Compound	Space group	Case	Method	Remark	Result
MoNiRu2	P-6m2, hexagonal	-	HSEsol	-	volume 13.0 Å³ per atom
Hf3Sb2	R-3m, rhombohedral	-	MACE-MPA-0 (machine-learned potential)	-	formation energy -0.31 eV per atom
AlAsGaIn2P3	Cm, monoclinic	-	r²SCAN	-	density 4.356 g/cm³; mean distance to the nearest neighbour 2.440 Å; lattice constant a 8.102 Å; lattice constant b 8.075 Å; lattice constant c 5.758 Å; β of the conventional cell 90.00 °
CoNbSi	F-43m, cubic	-	GGA-PBEsol	doubtful	static dielectric constant 33.3
NiSn4	I4/mmm, tetragonal	+1.2% biaxial strain in the (001) plane	PBEsol+DMFT	-	largest lasting moment of a d shell in the paramagnet 0.040 μB; largest instantaneous moment of a d shell 0.950 μB; mass enhancement of the quasiparticles 1.081
AuCuIn2S4	I-4	-	GGA-PBEsol	-	volume 22.1 Å³ per atom
AsMgPSn	I212121, orthorhombic	-	HSE	-	calculated band gap 1.67 eV
CrRh2	Immm, orthorhombic	-	GGA-PBEsol	not the ground state; doubtful	lowest optical phonon at the zone centre (negative if imaginary) 151.0 cm⁻¹
IMgO6Tl	P312, trigonal	at 16 GPa	r2SCAN+rVV10	-	volume 10.9 Å³ per atom
chalcopyrite magnesium germanium arsenide	-	-	r²SCAN	-	formation energy -0.37 eV per atom
wolframite indium tantalate	-	-1% biaxial strain in the (001) plane	HSE12s	-	lowest optical phonon at the zone centre (negative if imaginary) 115.5 cm⁻¹
Ca3N4SeSr5	Cm, monoclinic	-	GGA-PBEsol	doubtful: the gap is so narrow that the bands may be inverted	hole mass (harmonic mean over directions) 0.518 m_e
SrCa3Li2	P4mm	on the lattice of SrCa3Zn2	GGA-PBEsol	-	density of states within about 0.2 eV of the Fermi level 1.038 states/eV per atom; Drude plasma energy (mean over directions) 3.572 eV; Drude plasma energy (in the basal plane) 3.529 eV; Drude plasma energy (along c) 3.657 eV; resistivity times mean free path, ρλ (mean over directions) 17.62 10⁻¹⁶ Ω m²; resistivity times mean free path, ρλ (in the basal plane) 17.99 10⁻¹⁶ Ω m²
Co2LaSi2Zr	P-3m1, trigonal	-3% biaxial strain in the (0001) plane, other dimensions held	r²SCAN	-	mean distance to the nearest neighbour 2.515 Å; longest distance from Zr to its first shell of neighbours 2.764 Å
Mn3HgSe2Te2	P3m1	-	HSE12	not the ground state	largest spin moment on one atom 4.684 μB
Mg3O8Sn2Zn	R-3m, rhombohedral	-	PET-OMAD-S (machine-learned potential)	-	elastic constant C44 73.06 GPa; Poisson's ratio (Hill average) 0.281; longitudinal speed of sound in a polycrystal 7.026 km/s; transverse speed of sound in a polycrystal 3.880 km/s; elastic Debye temperature 572.7 K